Calculated properties

dititanium oxide (space group Pnnm, orthorhombic) by r2SCAN → rigidity modulus 131 GPa, E-modulus 321 GPa
GaGe2As (space group I-42d, tetragonal) by HSE06 → theoretical minimum direct band gap 0.63 eV, theoretical band gap including spin-orbit coupling 0.55 eV
Fe2CrP3 (space group Pnma, orthorhombic) by r2SCAN → ρ 5.89 g cm⁻³, formation energy with respect to competing phases 47 meV/atom, crystal binding energy relative to isolated atoms 4.27 eV per atom, density of states at the Fermi level 0.11 per eV per atom
MnCr2Ge (space group Cmcm, orthorhombic) by r2SCAN → max. atomic moment 3.68 μB, saturation magnetization 0.75 T, absolute DOS spin polarization at EF 14 %